Calculations on the surface reaction CCHO(ads) + O(ads) → CCO(ads) + OH(ads) on Mo(111) with harmonic transition-state theory on RPBE//rev-vdW-DF2 yield a lg(k$_f$/s⁻¹) at 200 °C, site-normalised, unit coverages of 0.9, a lg(k$_f$/s⁻¹) at 300 °C, site-normalised, unit coverages of 3.0, a lg(k$_f$/s⁻¹) at 400 °C, site-normalised, unit coverages of 4.5 and a log10 of the reverse rate coefficient in s⁻¹ per surface site at 300 °C, for unit coverages of the reacting species of 3.3. Calculations on the reaction RuO(dmpd)* → Ru(dmpd)* + O* on Ru(10-11) (dmpd: 2,4-dimethylpentadienyl) with harmonic transition-state theory on rev-vdW-DF2 (remark: this method missed its lab check on barriers) yield a log10 of the forward rate constant in s⁻¹ at 200 °C of 10.5, a log10 of the forward rate constant in s⁻¹ at 300 °C of 10.9, a log10 of the forward rate constant in s⁻¹ at 400 °C of 11.2 and a log10 of the reverse rate coefficient in s⁻¹ per surface site at 300 °C, for unit coverages of the reacting species of 6.5. Calculations on the reaction SiF3CH3* → CH3* + SiF3* on Si-terminated C54-TiSi2(111) with harmonic transition-state theory on optB88-vdW//rev-vdW-DF2 (remark: the same calculation in rev-vdW-DF2 missed its lab check on barriers) yield a log10 of the forward rate constant in s⁻¹ at 200 °C of -5.6, a log10 of the forward rate constant in s⁻¹ at 300 °C of -2.6, a log10 of the forward rate constant in s⁻¹ at 400 °C of -0.5, a log10 of the reverse rate coefficient in s⁻¹ per surface site at 300 °C, for unit coverages of the reacting species of -0.8 and a log10 of the reactive uptake coefficient per gas-surface collision at T = 300 °C of -15.3. With harmonic transition-state theory on optB88-vdW//rev-vdW-DF2, we obtain for the surface reaction N$_2$O_ads → NO_ads + N_ads on single-crystal Rh(111) (remark: the same calculation in rev-vdW-DF2 missed its lab check on barriers) a log10 of the forward rate constant in s⁻¹ at 200 °C of 10.8, a log10 of the forward rate constant in s⁻¹ at 300 °C of 11.1, a log10 of the forward rate constant in s⁻¹ at 400 °C of 11.3, a log10 of the reverse rate coefficient in s⁻¹ per surface site at 300 °C, for unit coverages of the reacting species of -4.9 and a log10 of the reactive uptake coefficient per gas-surface collision at T = 300 °C of -0.5. With harmonic transition-state theory on optB88-vdW//rev-vdW-DF2, we obtain for the surface reaction NHN_ads → NH_ads + N_ads on single-crystal Ir(111) (remark: the same calculation in rev-vdW-DF2 missed its lab check on barriers) a log10 of the forward rate constant in s⁻¹ at 200 °C of 0.3, a log10 of the forward rate constant in s⁻¹ at 300 °C of 2.6, a log10 of the forward rate constant in s⁻¹ at 400 °C of 4.1 and a log10 of the reverse rate coefficient in s⁻¹ per surface site at 300 °C, for unit coverages of the reacting species of -7.5. Calculations on the decomposition of chemisorbed or physisorbed CH$_3$CCCCH$_2$ to surface-bound CH$_2$CCCCH$_2$ and H on Co/Si-terminated CoSi$_2$(110) with harmonic transition-state theory on optB88-vdW//rev-vdW-DF2 (remark: the same calculation in rev-vdW-DF2 missed its lab check on barriers) yield a log10 of the forward rate constant in s⁻¹ at 200 °C of 4.5, a log10 of the forward rate constant in s⁻¹ at 300 °C of 5.9, a log10 of the forward rate constant in s⁻¹ at 400 °C of 6.9 and a log10 of the reverse rate coefficient in s⁻¹ per surface site at 300 °C, for unit coverages of the reacting species of 9.8.